DFT results

## LaNiP in I4₁md, no. 109
HSE06 hybrid DFT results
remark: without LO-TO splitting
ω_max(Γ): 319 cm-1

## Ta₅Rh₂ in I4/mmm, no. 139
SevenNet-0 (machine-learned potential) results
remark: without LO-TO splitting
ω_max(Γ): 204 cm-1

## MgHg₂ZnTe₄ in P4̄m2, no. 115
PET-OMat-S (machine-learned potential) results
remark: without LO-TO splitting
ω_max(Γ): 258 cm-1

## Pd₂CuSn₄ in R3̄m, no. 166, -1.6% (101̄0) biaxial strain
MACE-MPA-0 (machine-learned potential) results
remark: without LO-TO splitting
ω_max(Γ): 202 cm-1